- IGZO (space group P2/m), complex of a Mg dopant on a Zn site and a Hf dopant on an In site, q = +1 defect on the In lattice site with d(In–O) = 2.17–2.23 Å (×6), Ga/Zn row-ordered model: DFT-r2SCAN Bader charge of one O atom 4.3 Å from the defect center -1.30 e, Bader charge of one Ga atom 4.5 Å from the defect center 1.92 e, Bader charge of one Zn atom 4.6 Å from the defect center 1.33 e, Bader charge of one Zn atom 5.2 Å from the defect center 1.33 e, Bader charge of one O atom 5.9 Å from the defect center -1.31 e
- SiO2(101) (α-cristobalite, 4.9 OCH3 nm⁻²), surface O atom (bonded to 2 Si; 2.7 Å below the surface's top heavy atom; one of 16 alike): r²SCAN on r²SCAN+rVV10 geometries Bader atomic charge q(O) in the electronic ground state -1.62 e, net Bader charge of the core-ionized oxygen atom, core-hole charge included -0.90 e, range of initial-state O 1s core-level shifts among like atoms (max − min) 0.08 eV
- hydroxylated m-HfO2(-111) slab with 2.3 singly coordinated and 2.3 bridge-bonded OH groups per nm² of surface, surface O atom (bonded to H and 3 Hf; 1.1 Å below the adsorbate-free surface's top heavy atom) beside intact adsorbed acetylacetone (enol), adsorbed at an areal density of 0.76/nm²: r²SCAN on r²SCAN+rVV10 geometries (remark: at best metastable, as a reacted form is lower; a bond of the surface opens) Bader atomic charge q(O) in the electronic ground state -1.36 e, net Bader charge of the core-ionized oxygen atom, core-hole charge included -1.02 e
- ordered Hf0.5Zr0.5O2 (space group Pc), H interstitial, -1 charge state, polar o-phase, Hf and Zr ordered on alternate (001) planes: DFT-r2SCAN Bader charge of one O atom 3.8 Å from the defect center -1.34 e, Bader charge of one O atom 4.0 Å from the defect center -1.32 e, Bader charge of one Zr atom 4.1 Å from the defect center 2.66 e, Bader charge of one O atom 4.2 Å from the defect center -1.32 e, Bader charge of one O atom 4.8 Å from the defect center -1.32 e